Task: estimate the HSE06 hybrid DFT result for the Ti_Al defect in AlN (-1 charge state with 2 unpaired e⁻).
Answer: smallest eigenvalue of the on-site force-constant matrix of Ti 7.3 eV/Å², Ti self-force constant in the principal direction of intermediate stiffness 18.9 eV/Å² and on-site spring constant k_max of titanium in the direction of greatest stiffness 18.9 eV/Å²

Q: What does r2SCAN ΔSCF give for an O atom (neighbours Zn at 2.01 Å (which has 5 O), In at 2.10 Å (6 O), In at 2.10 Å (5 O), In at 2.27 Å (6 O)) in amorphous InGaZnO_x (In/Ga/Zn molar ratio 5/1/3) (sample 6, generated by quenching, no defect introduced) (remark: not checked against measurements; a learned potential made the glass)?
A: The O 1s core-level shift (CLS) from the mean O binding energy in the pristine film is -0.39 eV.

Task: estimate the BEEF-vdW + harmonic transition-state theory on rescaled rev-vdW-DF2 geometries and vibrations result for inward diffusion of Si at the Cu(100) surface (1.7 Si atoms/nm², from its most stable site on the surface to that 2.15 to 4.3 Å deep) (remark: not checked against measurements; a whole plane shifted sideways, so it may depend on the slab's size; the saddle leads to a state with a displaced host atom).
Answer: log₁₀ rate constant (s⁻¹) at 200 °C -9.7, log₁₀ rate constant (s⁻¹) at 300 °C -5.8 and log₁₀ rate constant (s⁻¹) at 400 °C -3.1

Q: What does r2SCAN meta-GGA give for an In atom (with a share of the trapped electrons; neighbours O at 2.20, 2.27, 2.37 and 2.40 Å; nearest metal Ga at 3.19 Å; 1.95 Å from the defect) at an O vacancy (charge 0; the missing O was bonded to 2 In and 2 Ga; nearest metals In at 2.0 Å, Ga at 2.0 Å, Ga at 2.4 Å, In at 2.9 Å and In at 3.4 Å) in indium gallium oxide (amorphous, 1 In per 1 Ga) (remark: such values missed their lab check, which had only other elements; a learned potential made the glass)?
A: The ¹¹⁵In C_Q is 160 MHz and the quadrupolar asymmetry is 0.51.

Task: estimate the ωB97X-D3(BJ) (ωB97X-V for some structures) result for gas-phase ligand exchange between ReCl₅ and SiH₂I₂ to form ReCl₄I and SiH₂ClI.
Answer: transition-state entropy relative to the separated reactants at 298 K and 1 bar for the triplet pathway -176.4 J/(mol K) and ZPE(TS) − ZPE(separated reactants) for the triplet channel 1.7 kJ/mol

Q: What does HSE06 on r2SCAN+rVV10 geometries give for wurtzite AlN with Zn on 16.7% of the cation sites and Ti on 16.7% of the cation sites ((0001) film at -2% biaxial strain, one quasi-random Al32Zn8Ti8N48 cell, lowest unconstrained path found for polarization reversal in 48 formula units)?
A: The theoretical band-gap energy (at the transition state) is 2.46 eV.

Q: What does HISS give for the (Hᵢ–Ti_Si) defect complex in 4H-SiC (space group No. 186) (Si k-site, spin moment 1 μB at q = 0, 0 μB at q = -1, not the ground-state structure at q = 0 but a metastable one) (remark: one charge is never the lowest (negative U); a lower electronic state was found; such values missed their lab check)?
A: The vertical photoionisation energy for electron release from charge state -1 is 3.24 eV and the vertical optical emission energy, defect to valence band, charge -1 before capture is 0.44 eV.

Task: estimate the rev-vdW-DF2//r2SCAN+rVV10 result for the removal of one surface atom as NH3(g) on rearranged form of amorphous Si₃N₄ with F and NH, after adsorbing 5.2 HF per nm² (1.16 nm² surface cell) (remark: not checked against measurements; a rebuilt layer, which a real surface needn't reach; an upper bound; one patch of a glass that a learned potential made).
Answer: lowest removal energy found among the sites, with any ligands supplied by the surface 1.16 eV

Q: What does r2SCAN meta-GGA give for an O atom (bonded to 1 In and 2 Ga; 3.82 Å from the defect) at an O vacancy holding one H (charge +1; as H on metal; the missing O was bonded to 1 Ga and 3 Zn; nearest metals Zn at 1.6 Å, Ga at 2.3 Å, Zn at 2.5 Å, Ga at 3.0 Å and Zn at 3.2 Å) in amorphous In-Ga-Zn oxide (In:Ga:Zn = 1:3:6) (remark: not checked against measurements; a learned potential made the glass; without the cell's charged background, about 0.2 eV higher per unit of positive charge; with the core hole its sign may differ)?
A: The initial-state O 1s binding energy relative to the average for oxygen in the defect-free film is 0.34 eV and the defect-induced initial-state shift in the O 1s binding energy of the same atom is 0.12 eV.

Q: What does r2SCAN+rVV10 with HSE06 band edges give for B on Te's site in Bi3SbTe6 (space group R-3m) (an ordered alloy, on the 3a site with 6 Bi neighbours at a mean 3.26 Å, in the growth that favours it most, with chemical potentials relative to the elements of 0 eV for B and -0.22 eV for Te) (remark: an unsure finite-size correction; not checked against measurements)?
A: The E_form at the VBM (q = +5) is 2.46 eV.

Q: What does LAK on r2SCAN geometries give for an O atom (neighbours Zn at 1.88 Å (which has 3 O), In at 2.04 Å (3 O), In at 2.15 Å (6 O); 2.84 Å from the defect) at an O vacancy holding one H (charge 0; as H on metal; the missing O was bonded to 1 In, 1 Ga and 1 Zn; nearest metals Ga at 2.0 Å, In at 2.1 Å, Zn at 2.5 Å, Zn at 3.3 Å and Zn at 3.7 Å) in amorphous In-Ga-Zn oxide (In:Ga:Zn = 5:1:6) (remark: not checked against measurements; a learned potential made the glass; it may ionize in a larger cell; this form is never the stable one in HSE06)?
A: The one-third of the trace of the ¹⁷O hyperfine tensor is -23.0 MHz, the smallest-magnitude principal value of the ¹⁷O hyperfine tensor is -12.4 MHz, the intermediate-magnitude ¹⁷O A-tensor principal component is -13.0 MHz and the ¹⁷O hyperfine principal value (largest in magnitude) is -43.4 MHz.

Task: estimate the r2SCAN meta-GGA result for the monoclinic β polymorph of Ga₂O₃ (C2/m) with Ga-site P doping (site fraction 4.17%, dopant density 1.6×10²¹/cm³) (ordered neutral dopants, site CN = 4 (O neighbors), undoped-host lattice (r2SCAN), site sym. m, w/o SOC) (remark: not checked against measurements; another form is close in energy, and other methods may prefer it; one dopant per cell can't show mixed charge states).
Answer: host-band free-carrier density normalised to the dopant density 0.00

Task: estimate the HSE06 on r2SCAN geometries result for ZnTe (space group F-43m) doped with 5.6×10²⁰ cm⁻³ Br occupying 3.12% of the Te sublattice (regular array of uncharged dopant atoms, r2SCAN+rVV10-optimized cell of the undoped host, spin-orbit effects omitted) (remark: not checked against measurements).
Answer: dopant-induced shift of the lowest CBM sublevel -0.241 eV, Bloch spectral weight of the lowest-lying level of the split CB edge 74 %, doping-induced shift of the second-lowest level of the split conduction band edge 0.200 eV and unfolded spectral weight of the second-lowest component of the split conduction band minimum 24 %

Task: estimate the harmonic transition-state theory on rev-vdW-DF2 result for the surface reaction IrCl(CO)₃(ads) → Ir(CO)₃(ads) + Cl(ads) on Al/Ir-terminated IrAl(110) initially covered with 7.8 H adatoms per nm² (surface cell area 1.02 nm²) (remark: this method missed its lab check on clean surfaces' barriers; may be too fast, as any rise to the separated fragments isn't counted).
Answer: log10 of the reactive sticking probability at 300 °C, assuming no blocking by the layer 0.0

Q: What does ωB97X-D3(BJ) give for gas-phase protolytic ligand exchange between HfF₄ and CH₃C(O)OH forming Hf(CH₃C(O)O)F₃ and HF?
A: The entropy of activation at 298 K with respect to the free reactants (singlet channel, 1 bar standard state) is -161.2 J/(mol K) and the ZPE contribution to ΔH‡ relative to the separated reactants on the singlet surface is -2.1 kJ/mol.

Task: estimate the DD-PBE0 result for the F dopant at the O site of amorphous In-Zn-O with cation ratio In:Zn = 1:2 (on a host O site, original nearest neighbours Zn (2.02 Å), Zn (2.04 Å), In (2.09 Å) and In (2.16 Å)) (remark: a learned potential made the glass; not checked against measurements; one site in one model).
Answer: Fermi level, counted upwards from the conduction band minimum, at which the ion takes two electrons and parts into a neutral O vacancy and a distant ion (charge +1) 0.42 eV

Q: What does r2SCAN meta-GGA give for a Ga atom (bonded to 4 O; 2.39 Å from the defect) at interstitial H (charge -1; as a hydroxyl; nearest metals Ga at 2.4 Å, Ga at 2.6 Å, Zn at 2.6 Å, Ga at 2.7 Å and Zn at 2.9 Å) in gallium zinc oxide (amorphous, 5 Ga per 1 Zn) (remark: such values missed their lab check; a learned potential made the glass; metals trap two of the electrons; includes a lasting rearrangement of the glass)?
A: The ⁷¹Ga quadrupole coupling constant (C_Q) is 14.3 MHz and the quadrupolar asymmetry is 0.65.

Q: What does r2SCAN meta-GGA give for solute Sb atoms in TaC (space group No. 225) (rich limits from the elemental reference phases or the onset of spontaneous vacancy formation, neglecting secondary compound phases) (remark: not checked against measurements)?
A: The Ta-rich equilibrium activation enthalpy of interstitial diffusion, with its most stable site as the zero of energy is 12.03 eV and the C-rich equilibrium activation enthalpy of interstitial diffusion, with its most stable site as the zero of energy is 12.66 eV.

Task: estimate the r2SCAN meta-GGA result for an O atom (bonded to 2 In, 1 Ga and 1 Zn; 2.89 Å from the defect) at an O vacancy with one H 3.6 Å away (charge -1; as H on metal; the missing O was bonded to 2 In and 2 Zn; the metals nearest to the vacant site are In at 1.8 Å, In at 2.1 Å, Zn at 2.3 Å, Zn at 2.4 Å and In at 3.5 Å) in amorphous InGaZnO_x (In/Ga/Zn molar ratio 1/1/4) (remark: not checked against measurements; a learned potential made the glass; it may ionize in a larger cell; metals trap two of the electrons, and in HSE06 such forms are almost never as stable as charge +1; without the cell's charged background, about 0.2 eV higher per unit of positive charge; with the core hole its sign may differ).
Answer: initial-state O 1s binding energy relative to the average for oxygen in the defect-free film -0.06 eV and defect-induced initial-state shift in the O 1s binding energy of the same atom -0.07 eV

Q: What does DD-PBE0 on HSE06 geometries give for the (Oᵢ–Si_Zr) defect complex in monoclinic ZrO₂ (space group No. 14) (charge +1, spin 1/2, about C1 symmetry, nucleus: Zr with 8 O at 2.04 to 2.71 Å, 2.71 Å from the atom with the most spin)?
A: The e²qQ/h (⁹¹Zr) is -59.3 MHz and the net spin within the atom's Voronoi cell is -0.003 electrons.

Task: estimate the r2SCAN+rVV10 result for the clean (110) surface of GaAs following HBr adsorption to a coverage of 2.2 molecules/nm² (1.35 nm² surface cell).
Answer: mean atoms-in-molecules (AIM) charge by Bader partitioning for added Br with Ga coordination number 1 -0.55 e and average Br-Ga distance for added Br with 1 bonded Ga neighbors 2.334 Å

Q: What does r2SCAN meta-GGA give for an O atom (bonded to 3 In and 1 Ga; 3.38 Å from the defect) at interstitial H (charge -1; as a hydroxyl; nearest metals Ga at 2.5 Å, In at 2.7 Å, In at 2.8 Å, In at 3.0 Å and Ga at 3.0 Å) in amorphous InGaZnO_x (In/Ga/Zn molar ratio 2/3/1) (remark: such values missed their lab check; a learned potential made the glass; it may ionize in a larger cell; metals trap two of the electrons, and in HSE06 such forms are almost never as stable as charge +1)?
A: The C_Q (e²qQ/h) of ¹⁷O is -3.40 MHz and the quadrupolar asymmetry is 0.63.

Q: What does ωB97M-V/SMD//B3LYP-D4 with 12 explicit outer waters and a learned potential's vibrations give for the aqueous conversion of [In(C3H4N2)2(OH)(H2O)3]²⁺ (octahedral, singlet, ligand bound by 2 ring N, protonated at ring N ×2) to [In(C3H4N2)2(OH)(H2O)4]²⁺ (pentagonal bipyramidal, singlet, ligand bound by 2 ring N, protonated at ring N ×2) (balanced by liquid water; ligand, in any protonation state: pyrazole) (remark: not checked against measurements; unsure by about 10 kJ/mol)?
A: The change in standard Gibbs free energy at 25 °C is 24.0 kJ/mol.

Task: estimate the RPBE//r2SCAN+rVV10 result for the reaction Ga* + 3 F* + H2(g) → Ga vacancy + GaHF2(g) + HF(g) at a top Ga atom (originally bonded to 5 F) on five-coordinate site of GaF₃(011̄2) (2.01 nm² surface cell) (remark: r2SCAN+rVV10 missed its lab check on which materials etch).
Answer: energy of the overall reaction per atom removed 2.50 eV